Calculated properties

crystal & case & theory & remark & stable charge across the gap of In0.5Ga0.5As [e] \\
\hline
interstitial H near the Al$_2$O$_3$/In$_{0.5}$Ga$_{0.5}$As(110) interface & 8.0 Å into the In0.5Ga0.5As from interface 2, the lower (110) face of In0.5Ga0.5As against Al2O3, bonded to 1 As at charge +1, bonded to 1 Ga at charge -1 & HISS & one site in one model; shallow levels aren't counted & 1 \\